DFT results

Q: What does r²SCAN give for Ir diffusion by exchange with a vacancy in TiN in Fm-3m, #225 (on Ti's site, paired with a vacancy of Ti)?
A: The Bader atomic charge of iridium in the transition-state configuration is 0.92 e, the local magnetic moment on Ir in the transition state is 0 μ_B, the transition-state relaxation volume is 5.1 Å^3, the shortest Ir-N interatomic distance at the saddle point is 2.08 angstrom and the shortest Ir-Ti interatomic distance at the saddle point is 2.44 angstrom.

Q: What does HSE06 ΔSCF on r2SCAN+rVV10 geometries give for a C atom (bonded to 3 H and C; one of 2 alike) of intact adsorbed ZnEt2 on hydroxylated MgO(111), with 13.1 bridging OH per nm² (coverage 1.09 per nm²) (remark: not checked against measurements)?
A: The C 1s binding energy shift vs. C bonded to 3 H and C in gas-phase DEZ is -2.47 eV.

Q: What does RPBE//r2SCAN+rVV10 give for the reaction H(surface) + HBr(g) → Br(surface) + H2(g) on Ge(111), H-capped at every top Ge atom, with Br in place of 2.4 H per nm² (1.25 nm² cell) (remark: r2SCAN+rVV10 missed its lab check on metals)?
A: The coverage-averaged reaction energy, 0 → this coverage is -0.70 eV and the mean ΔE_rxn from 0.8 nm⁻² up to this coverage is -0.69 eV.

Q: What does LAK on r2SCAN geometries give for Zn2SnO4 (P4122) with Ga on 12.5% of the Zn sites (3.1×10²¹ cm⁻³) (periodic array of neutral dopants, site beside 6 O, at the undoped r2SCAN lattice, site symmetry 2, no spin-orbit coupling) (remark: not checked against measurements; another form is close in energy, and other methods may prefer it)?
A: The ratio of free-electron concentration to dopant concentration is 1.

Q: What does rev-vdW-DF2//r2SCAN+rVV10 give for the reaction N-GaMe2* + N2H4 → N-GaMe(NHNH2)* + CH4 (co-reactant's ligand exchange; following N-H* + GaMe3 → N-GaMe2* + CH4; the grafted Ga is bonded to one N and one NH2 of the surface) on GaN(10-10), with one NH2 on each top Ga and one H on each top N (0.99 nm² cell) (remark: not checked against measurements)?
A: The adsorption energy E_ads of the reactant (negative = exothermic) is -0.56 eV, the overall reaction energy ΔE (isolated reactants → isolated products) is -0.76 eV, the energy change on going from infinitely separated reactants to surface-bound products, before any desorb is -0.91 eV and the E_des of the gas-phase product is 0.16 eV.

Q: What does r2SCAN+rVV10 on rescaled r2SCAN geometries give for I_i in TiSi2 in Fddd, #70 (I takes a site of Si and pushes that atom out, under 1 bar each of HI and H2, if no compound forms) (remark: not checked against measurements; the small cell strains the interstitial, raising its energy)?
A: The log10 of the equilibrium concentration of dissolved I in atoms per host atom at 100 °C is -69.5, the log10 of the equilibrium concentration of dissolved I in atoms per host atom at 400 °C is -41.1 and the log10 of the equilibrium concentration of dissolved I in atoms per host atom at 800 °C is -27.8.

Q: What does LAK on r2SCAN geometries give for an O atom (neighbours In at 2.07 Å (which has 4 O), In at 2.14 Å (5 O), In at 2.19 Å (6 O), In at 2.25 Å (5 O); 2.76 Å from the defect) at interstitial H (charge -1; as H on metal; nearest metals In at 1.9 Å, In at 2.8 Å, In at 2.8 Å, In at 3.1 Å and In at 3.5 Å) in glassy In2O3 (remark: such values missed their lab check; a learned potential made the glass; usually not the lowest form at this charge)?
A: The ¹⁷O quadrupolar coupling constant C_Q is -2.52 MHz and the η (EFG) is 0.72.

Task: estimate the r²SCAN result for Al3Ta in I4/mmm, #139 (D022 structure, in shear on (001) along [110], other stresses relaxed).
Answer: Ta-Al bond length (most elongated bond of this type) under a shear strain of 0% 2.861 angstrom, Ta-Al bond length (most elongated bond of this type) under a shear strain of 1.4% 2.876 angstrom, Ta-Al bond length (most elongated bond of this type) under a shear strain of 3.5% 2.901 angstrom, Ta-Al bond length (most elongated bond of this type) under a shear strain of 7% 2.946 angstrom, Ta-Al bond length (most elongated bond of this type) under a shear strain of 10.5% 2.995 angstrom and Ta-Al bond length (most elongated bond of this type) under a shear strain of 14% 3.049 angstrom